[RPBE//rev-vdW-DF2] conversion of adsorbed CH2CHO and adsorbed oxygen into adsorbed CH2CO and adsorbed OH on Mo(110) (remark: not checked against measurements): reaction energy (each species adsorbed separately) = 0.82 eV
[RPBE//r²SCAN+rVV10] amorphous SiO2 with 4.1 OH per nm², reaction O-H* + O-Si(OEt)3* → (O)2Si(OEt)2* + EtOH (later ligand exchange; following O-H* + Si(OEt)4 → O-Si(OEt)3* + EtOH; the grafted Si is bonded to one O of the surface), 1.45 nm² cell (remark: not checked against measurements; one patch of a glass that a learned potential made): reaction energy (to the separated products) = 0.66 eV, reaction energy (to the separated products, at the best site found) = 0.18 eV, reaction energy (to the adsorbed products, before desorption) = 0.79 eV, desorption energy of the gaseous product = -0.13 eV
[optB88-vdW//rev-vdW-DF2] reaction RuO(PhEt)* → RuO* + PhEt* on Ru(0001), PhEt: ethylbenzene (remark: this method puts whole depositions too far uphill): reaction energy (each species adsorbed separately) = -0.25 eV